Computed values

| Compound | Case | Method | Remark | Oxygen K-edge photoabsorption cross section at peak 1 of 2 [Mb] | X-ray absorption cross-section σ at the 2nd of 2 O K-edge peaks [Mb] |
|---|---|---|---|---|---|
| a-In-Zn-O (cation ratio In:Zn = 5:1) | mean spectrum of 8 random O atoms, defect-free, quenched sample 5, 1 eV broadening, energy scale calibrated to ZnO's measured peak | LAK with a full core hole on r2SCAN geometries | not checked against measurements; a learned potential made the glass | 0.92 | 0.61 |
| a-In-Zn-O (cation ratio In:Zn = 2:1) | O atom (neighbours In at 2.12 Å (which has 5 O), In at 2.13 Å (5 O), In at 2.18 Å (5 O)), defect-free, quenched sample 5, 1 eV broadening, energy scale calibrated to ZnO's measured peak | r2SCAN with half a core hole | not checked against measurements; a learned potential made the glass | 1.05 | 1.13 |